Computed values

a-InGaO (In:Ga = 1:2), O atom (bonded to 1 In and 2 Ga; 3.00 Å from the defect) at an O vacancy holding one H (charge +1; as H on metal; the missing O was bonded to 1 In and 2 Ga; nearest metals Ga at 1.9 Å, In at 2.2 Å, Ga at 2.3 Å, Ga at 3.1 Å and Ga at 3.7 Å) | DFT-r2SCAN (remark: not checked against measurements; a learned potential made the glass; without the cell's charged background, about 0.2 eV higher per unit of positive charge; with the core hole its sign may differ) | initial-state chemical shift of the O 1s binding energy from its mean in the defect-free film: 0.28 eV | initial-state oxygen 1s core-electron binding energy minus that of the same atom without the defect: 0.43 eV
a-GaZnO (Ga:Zn = 1:2), O atom (bonded to 1 Ga and 3 Zn; 3.03 Å from the defect) at an O vacancy with one H 4.0 Å away (charge -1; as H on metal; the missing O was bonded to 1 Ga and 2 Zn; the metals nearest to the vacant site are Zn at 1.4 Å, Zn at 1.7 Å, Ga at 2.1 Å, Ga at 3.1 Å and Zn at 3.2 Å) | DFT-r2SCAN (remark: not checked against measurements; a learned potential made the glass; metals trap two of the electrons, and in HSE06 such forms are almost never as stable as charge +1; without the cell's charged background, about 0.2 eV higher per unit of positive charge; with the core hole its sign may differ) | initial-state chemical shift of the O 1s binding energy from its mean in the defect-free film: 0.18 eV | initial-state oxygen 1s core-electron binding energy minus that of the same atom without the defect: 0.01 eV
melt-quenched amorphous InGaZnO4 (quench rate 3 K/ps), O vacancy (charge +2) | DFT-r2SCAN (remark: not checked against measurements; a learned potential made the glass; without the cell's charged background, about 0.2 eV higher per unit of positive charge; with the core hole its sign may differ; some sites aren't minima in HSE06; some sites include a lasting rearrangement of the glass) | average over 38 defect sites of the mean initial-state O 1s core-level binding-energy shift of O atoms within 4 Å of the defect, relative to the same atoms without the defect: 0.19 eV | initial-state O 1s binding energy shift (averaged over O atoms within 4 Å of the defect, relative to the same atoms in the defect-free structure, minimum of 38 sites): -0.21 eV | ΔBE(O 1s) (initial state, with defect minus without for the same atoms, mean over O at r ≤ 4 Å from the defect, max over 38 sites): 0.42 eV
amorphous phase of In-Ga-Zn-O with 5:1:6 cation stoichiometry, O atom (bonded to 1 Ga and 2 Zn; 3.64 Å from the defect) at an O vacancy holding two H (charge 0; as one H on metal and a hydroxyl; the missing O was bonded to 2 In and 1 Ga; nearest metals Ga at 1.9 Å, In at 2.3 Å, In at 2.5 Å, Zn at 3.2 Å and Zn at 3.8 Å) | DFT-r2SCAN (remark: not checked against measurements; a learned potential made the glass; it may ionize in a larger cell; with the core hole its sign may differ) | initial-state chemical shift of the O 1s binding energy from its mean in the defect-free film: -0.46 eV | initial-state oxygen 1s core-electron binding energy minus that of the same atom without the defect: 0.18 eV